Interstitial Li in zinc-blende BP (F-43m) (charge +1, no free-carrier scattering, 1e20 defects/cm³) was studied in r2SCAN + T-matrix and Boltzmann transport (remark: this method missed its lab check on dopants that give free carriers), where its mean defect scattering rate of 1.5 THz phonons equals 0.0077 ns⁻¹, its mean defect scattering rate of 2 THz phonons equals 0.025 ns⁻¹, its mean defect scattering rate of 3 THz phonons equals 0.13 ns⁻¹, its mean defect scattering rate of 4 THz phonons equals 0.46 ns⁻¹, its mean defect scattering rate of 6 THz phonons equals 3.7 ns⁻¹ and its mean defect scattering rate of 8 THz phonons equals 27 ns⁻¹. the gas-phase electron-impact dissociative ionization e + GaHFCl → GaHCl⁺ + F + 2e was studied in CCSD(T)//ωB97X-D3(BJ) (remark: not checked against measurements), where its reaction threshold energy from thermochemistry at 0 K equals 13.05 eV. Within HSE, the C–vacancy pair in diamond-cubic Ge (net magnetization 1 μB (q = -1), 2 μB (q = -2)) (remark: the spin is unsure; depends on the cell's size; such energies were too low in their lab check) is found to have a vertical photoluminescence energy for electron capture at charge -1 of 0.26 eV, a vertical optical ionization energy, electron to the conduction band, initial charge state -2 of 0.43 eV, a photon energy of vertical emission on hole capture at charge -2, if radiative of 0.36 eV and an E_abs for hole photoemission to the valence band from q = -1 (vertical) of 0.53 eV. Within rev-vdW-DF2//r2SCAN+rVV10, the etch step (*Si)2(*SiH)SiF + HF(g) + H2O(g) → (*Si)(*SiH)SiF2 + *SiH + H2O(g) (HF breaking the Si-Si back bond, with H2O as the proton's relay; biaxially strained by +2%) on Si(100)-(2×1), with one H on each dimer atom (1.23 nm² cell) (remark: not checked against measurements) is found to have an energy change on co-adsorbing the two unreacted molecules (negative means bound) of -0.89 eV, a ΔE_rxn with reactants and products at infinite separation of -0.81 eV, an energy change on forming the adsorbed products from the separated reactants of -1.16 eV and an energy required to desorb the volatile reaction product of 0.36 eV. gaseous OsMe2 (name: dimethylosmium) was studied in ωB97M-V//ωB97X-D3(BJ), where its Os(5d) character of the attached electron's orbital at the anion's equilibrium geometry equals 99 % and its root-mean-square radius of the excess electron's orbital at the optimized anion geometry equals 1.2 Å. polar orthorhombic (Pca21) HfO2 with Mg on 3.12% of the cation sites and compensating vacancies on 1.56% of the O sites (film orientation (111), biaxial strain 0%, one Hf31MgO63 SQS, switching path: uniform, via tetragonal) was studied in r2SCAN+rVV10 (remark: not checked against measurements; the tetragonal structure is distorted), where its switching barrier E_b equals 67.7 meV per formula unit, its energy of the switched state relative to the initial state, with the dopant sites unchanged equals 9.6 meV per formula unit, its half the switched polarization along c equals 50.1 μC/cm² and its spontaneous polarization P_s perpendicular to the film plane equals 29.2 μC/cm². one Al atom on free-standing monolayer 1H-WSe2 with a vacancy of one W and all its six Se neighbours was studied in RPBE on r2SCAN+rVV10 geometries (remark: the same calculation in r2SCAN+rVV10 missed its lab check; the empty opening is metastable), where its binding energy at the most stable site, relative to the free atom (positive = bound) equals 5.72 eV and its ΔE at the most stable site, relative to an adatom on the defect-free sheet equals -5.34 eV. Within ωB97M-V//ωB97X-D3(BJ), the gas-phase dissociative ionization e⁻ + InMe2Cl → InMeCl⁺ + CH3 + 2 e⁻ (remark: not checked against measurements) is found to have a reaction threshold energy from thermochemistry at 0 K of 9.62 eV. Within r2SCAN + a Boltzmann size-effect model, AlB2-type ScB2 ((11-20) surface orientation, [0001] transport direction, no grain boundaries, purely diffuse surface scattering) (remark: not checked against measurements; its bulk resistivity comes from a calculation that missed its lab check) is found to have an electrical resistivity as a 5 nm thin film at 295 K of 19.0 μΩ cm, an electrical resistivity as a 10 nm thin film at 295 K of 14.2 μΩ cm and an electrical resistivity as a 20 nm thin film at 295 K of 11.5 μΩ cm. The reaction P-O + HF → P-F + H-O of one molecule with one P-O bond in Si32P4O74 supercell representing PSG with Si/P = 8 (at one 1.59 Å bond picked for a low product, with the attacked P bonded to 4 O, and the leaving O to 2 P at an angle of 132° to the bond, in the product) was studied in r2SCAN+rVV10 (remark: the glass is a bond-switching model), where its P(attacked)–O(leaving) distance equals 3.82 Å, its distance between the attacked P and the F of the molecule equals 1.55 Å, its distance between the attacking molecule's fluorine and the transferring hydrogen equals 3.36 Å and its interatomic distance between the departing O and the migrating H equals 1.01 Å. Within DFT-LDA, h-BN-like AlN constrained to flat layers with 25% cation-site Y forming continuous columns along [0001] (Al36Y12N48 supercell, zero stress) (remark: not checked against measurements) is found to have a relative energy with respect to the wurtzite phase of 263.4 meV per formula unit. Within r²SCAN, migration of the Co interstitial in Ti5Si3 (P6_3/mcm) (remark: not checked against measurements) is found to have an activation energy for migration in the [001] direction of 0.52 eV, an upper bound on the barrier to 3D long-range migration, E_m of 2.28 eV and a dissolution energy of Co at the rate-limiting saddle point (reference: bulk cobalt) of 1.22 eV. the gas-phase reaction MeCpH → cyclo[C(CH2)CHCHCHCH] + H2 (MeCpH: 1-methylcyclopentadiene) was studied in PBE0-D3(BJ) (remark: not checked against measurements), where its ΔH_r(T = 298 K) equals 135.0 kJ/mol and its ΔS at 298 K and 1 bar equals 110 J/(mol K). A Ga atom (bonded to 4 O; 3.03 Å from the defect) at interstitial H (charge -1; as H on metal; nearest metals Ga at 1.6 Å, In at 2.3 Å, Zn at 2.7 Å, Ga at 3.0 Å and Ga at 3.0 Å) in amorphous InGaZnO4 of low density (4.75 g/cm³) was studied in LAK on r2SCAN geometries (remark: such values missed their lab check; a learned potential made the glass; usually not the lowest form at this charge; includes a lasting rearrangement of the glass), where its ⁷¹Ga C_Q equals -5.8 MHz. vanadium and nitrogen co-doped monoclinic HfO2 (P21/c) with cation-site and anion-site dopant fractions of 3.12% and 1.56% respectively (fully relaxed, single Hf31VO63N SQS) was studied in r2SCAN+rVV10 (remark: not checked against measurements), where its pseudocubic short-axis length equals 5.087 Å, its intermediate pseudocubic lattice parameter equals 5.172 Å and its longest pseudocubic lattice parameter equals 5.258 Å. A C atom (bonded to 2 H and 2 C; one of 2 alike) of intact adsorbed tricarbonyl(1,3-cyclohexadiene)ruthenium on bare TiN(100) surface (surface coverage 0.86 nm⁻²) was studied in r2SCAN ΔSCF on r2SCAN+rVV10 geometries (remark: its lab check passed, but had no case like this; the hole is probably overscreened in this small cell; a charge-transfer final state, so the main line may lie higher), where its C 1s XPS peak position on a Fermi-referenced binding-energy scale calibrated with one measured line equals 285.66 eV. Within r2SCAN+rVV10, EtOH adsorbed on Co(0001), with a full layer of H in fcc hollows (1.19 intact molecules per nm²) is found to have a net atoms-in-molecules (Bader) charge on the adsorbate of 0.00 e, a work function change upon adsorption of -0.23 eV and an unsigned net spin moment of the adsorbate by Hirshfeld population analysis of 0.01 μB. Within HSE, self-trapped holes (a peroxide at charge +2) in amorphous In-Ga oxide (In:Ga = 1:2) (on atoms within a few Å of an O site at the top of the valence band, originally bonded to Ga at 1.87 Å, In at 2.02 Å, In at 2.05 Å) (remark: a learned potential made the glass; not checked against measurements, and a related check on crystals missed; a single hole may be bound too weakly; one site in one model) is found to have an effective electron correlation energy (U) of -1.15 eV. A Ga self-interstitial complexed with P incorporated on the N sublattice in wurtzite GaN (charge +1, atom: Ga with 2 N at 1.90 to 2.18 Å, 4 Ga at 2.24 to 2.62 Å and 1 P at 2.32 Å, part of the defect) was studied in r²SCAN, where its ground-state Bader charge of Ga equals 0.70 e and its Δq_Bader(Ga) relative to the pristine bulk equals -0.91 e. Al(C2H5)2Br* on Al/Sc-terminated Al3Sc(111) was studied in rev-vdW-DF2 (remark: this method missed its lab check on binding energies; some starts fell apart, so it may be short-lived), where its Gibbs free energy change on adsorption (harmonic) at 200 °C and 10 Pa equals -0.42 eV, its Gibbs free energy change on adsorption (harmonic) at 300 °C and 10 Pa equals -0.15 eV and its Gibbs free energy change on adsorption (harmonic) at 400 °C and 10 Pa equals 0.12 eV. the gas-phase reaction MoCl4(PMe3)2 → MoCl4(PMe3) + PMe3 was studied in a collision-limit estimate on PBE0-D3(BJ) (remark: not checked against measurements), where its log10 of the upper limit to the high-pressure-limit rate constant (s⁻¹) at 200 °C equals 3.2, its log10 of the upper limit to the high-pressure-limit rate constant (s⁻¹) at 300 °C equals 5.8 and its log10 of the upper limit to the high-pressure-limit rate constant (s⁻¹) at 400 °C equals 7.6. the aqueous conversion of [Pb(C6H5O7)(H2O)2]⁻ (roughly square pyramidal, singlet, ligand bound by 1 alcohol OH and 2 carboxyl O, protonated at coordinated alcohol O) to [Pb(C6H5O7)(H2O)]⁻ (seesaw, singlet, ligand bound by 1 alcohol OH and 2 carboxyl O, protonated at coordinated alcohol O) (balanced by liquid water; ligand, in any protonation state: citrate) was studied in r2SCAN-D4/SMD//B3LYP-D4 with no outer waters (remark: not checked against measurements), where its standard Gibbs free energy change at 25 °C equals -1.3 kJ/mol. MoCl5 adsorbed on a full inhibitor layer of ethanol (bound by EtOH + OH* → C2H5O* + H2O; 3.4 per nm²), less one molecule per cell, on a-SiO2 with a surface OH coverage of 4.1 per nm² (supercell area of 1.45 nm²) was studied in transition-state theory on rev-vdW-DF2//r2SCAN+rVV10 (remark: not checked against measurements; one patch of a glass that a learned potential made; the slab has a lower form; with estimated vibrations), where its Arrhenius activation energy of molecular desorption at 400 °C equals 0.88 eV, its log10 of the molecular desorption rate constant in s⁻¹ at 250 °C equals 9.0, its log10 of the molecular desorption rate constant in s⁻¹ at 400 °C equals 11.0 and its log10 of the molecular desorption rate constant in s⁻¹ at 550 °C equals 12.2. dissociative electron ionisation of an isolated AlH2(PH3) molecule giving neutral AlH(PH3), H⁺ and 2 outgoing electrons was studied in PBE0-D3(BJ)//ωB97X-D3(BJ) (remark: not checked against measurements), where its reaction threshold energy from thermochemistry at 0 K equals 16.06 eV.